Within HSEsol, the (100) surface of MgNb2Ir2 in P4/mbm (11.5 Å film) is found to have a vacuum work function of 4.11 eV.
Sc6Sb2P in P-62m was studied in LDA, where its DOS within ~0.4 eV of EF equals 1.227 states/eV per atom.
The (110) surface of TiRuFeAl in F-43m (6.3 Å film) was studied in MACE-MPA-0 (machine-learned potential), where its specific surface energy equals 2.21 J m⁻².
The (110) surface plane of Ru-Ir compound RuIr4 in I4/m (film thickness 17.1 Å) was studied in r2SCAN, where its DOS within ~0.2 eV of EF equals 0.995 states/eV per atom.
Within PET-OMat-S (machine-learned potential), the barium copper nickel phosphide Ba2CuNi3P8 in P-4m2 is found to have a Hill-averaged shear modulus GH of 37.77 GPa, an E_Hill of 99.79 GPa, an ω_max(Γ) of the simulation cell of 447.0 cm⁻¹, a mixing energy relative to BaNi2P4 and BaCu2P4 in the I4/mmm structure of 0.632 meV per atom, a Poisson's ratio (Voigt–Reuss–Hill average) of 0.321 and a longitudinal acoustic velocity (polycrystalline average) of 5.366 km/s.
Within HSE06, the (100) surface plane of Pt-Au-Ag compound PtAu4Ag4 in I4/mmm (film thickness 8.5 Å) is found to have a DOS within ~0.2 eV of EF of 0.235 states/eV per atom.
Within PET-OMAD-S (machine-learned potential), neutral C at an interstitial site (C_i) in strontium silver germanide Sr2AgGe2 in C2/m (vs. pure elements, 30 atoms/cell) is found to have a formation energy of 1.77 eV.
Pb6Se5Te in P-3m1 was studied in PET-OMAD-S (machine-learned potential), where its C44 equals 40.95 GPa, its Poisson's ratio (Voigt–Reuss–Hill average) equals 0.297, its longitudinal acoustic velocity (polycrystalline average) equals 3.000 km/s, its transverse wave speed cT in a polycrystalline solid equals 1.611 km/s and its Debye temperature from elastic wave velocities equals 173.9 K.
Within PET-OMAD-S (machine-learned potential), the magnesium rhodium boride Mg2Rh5B4 in Fmmm is found to have an incompressibility of 164 GPa.
Within PBEsol, the neutral Ti self-interstitial (Ti_i) in titanium vanadium carbide Ti3VC3 in Cmcm (vs. pure elements, 28 atoms/cell) is found to have a formation energy of 2.18 eV.
Within PBEsol, the francium rubidium antimonide Fr2RbSb in P63/mmc (remark: without LO-TO splitting) is found to have a top zone-centre optical mode of 86 cm⁻¹.
Within r2SCAN, a neutral Si monovacancy (V_Si) (10-fold site) in molybdenum silicide Mo3Si4 in I4/mmm (molybdenum-rich, 35 atoms/cell) is found to have a formation energy of 1.99 eV.
Within r²SCAN+rVV10, the sodium aluminum nitride NaAl11N12 in R3 (two widely spaced dopants) (remark: doubtful: the cell, or its vacuum, may be too small for this result) is found to have a net magnetic moment of the simulation cell (spin only) of 2 μB.
the Hf-Pd-Ag-In compound HfPdAgIn in F-43m was studied in PBEsol, where its C44 equals 75.37 GPa and its Poisson's ratio (Voigt–Reuss–Hill average) equals 0.399.
The (001) surface plane of Ta-Rh-Pt compound Ta6RhPt5 in Immm (film thickness 11.8 Å) was studied in SCAN+rVV10 (remark: doubtful: it includes the strain energy of another functional's geometry), where its specific surface energy equals 3.18 J m⁻².
Within LDA, a sheet of CaBiBS4 in C2/m (1 layer) is found to have an EA of 4.04 eV.
the manganese gallium silicide MnGaSi in I4/mmm was studied in PBEsol+DMFT, where its largest screened d-shell local moment in the paramagnetic phase equals 0.302 μB, its largest instantaneous d-shell magnetic moment equals 1.816 μB and its quasiparticle mass enhancement equals 1.304.
the barium strontium oxide Ba2SrO3 in Fddd was studied in PBEsol+SOC, where its calculated widest band gap in the vicinity of the Fermi level equals 2.190 eV and its calculated occupied-unoccupied gap equals 2.190 eV.
Within LDA, a Cu-for-Ni substitution (Cu_Ni) in Mn-Pd-Ni compound MnPd6Ni in P4/mmm (site fraction 1/4) (remark: doubtful) is found to have a net magnetic moment of the simulation cell (spin only) of 22 μB.
CuAg3Hg2Sn2S4Se4 in P1 was studied in r2SCAN, where its cell volume per atom equals 25.4 Å³/atom.
Within WC, MnFe2 in Fmmm is found to have a magnetic moment of 1.62 μB per atom.
Within PBEsol, the (010) surface plane of francium rubidium bromide Fr4RbBr5 in Immm (film thickness 3.6 Å) is found to have an ionisation energy of 5.51 eV.
La3RuIn in R3c was studied in LDA, where its DOS within ~0.4 eV of EF equals 0.863 states/eV per atom.
Within r2SCAN, ordered HgS0.5Te0.5 in I-42d is found to have a calculated occupied-unoccupied gap of 0.018 eV.